DFT results

DFT (PBEsol) run on orthorhombic MgHgSi2As4 (Aem2, #39) finished: energy relative to the I-4 ordering = 36.78 meV per atom
DFT (PBEsol) run on orthorhombic BeZnSnGeP4 (Ama2, #40) (remark: doubtful: it relaxed to a cell whose proportions differ from the given one's by over 8%) finished: energy relative to the I-4 ordering = 26.34 meV per atom
HSE06 hybrid DFT run on AgCdSbS4 (C2), C2 order finished: energy relative to the I-4 ordering = 196.9 meV per atom
WC run on orthorhombic NaAgIn2Se4 (Fmm2, #42) (remark: doubtful: it includes the strain energy of another functional's geometry) finished: energy relative to the I-4 ordering = 12.57 meV per atom
rSCAN run on orthorhombic InGa2AlSb4 (Ama2, #40) (remark: doubtful: it includes the strain energy of another functional's geometry) finished: energy relative to the I-4 ordering = 9.190 meV per atom
r2SCAN meta-GGA run on orthorhombic MgY2Se4 (Ama2, #40) finished: energy relative to the I-4 ordering = 15.55 meV per atom
CAM-B3LYP run on monoclinic SiGeS4 (C2, #5) (remark: doubtful: it includes the strain energy of another functional's geometry) finished: energy relative to the I-4 ordering = 2.969 meV per atom
DFT-LDA run on orthorhombic Li2InBS4 (Fmm2, #42) (remark: doubtful: it includes the strain energy of another functional's geometry) finished: energy relative to the I-4 ordering = 18.21 meV per atom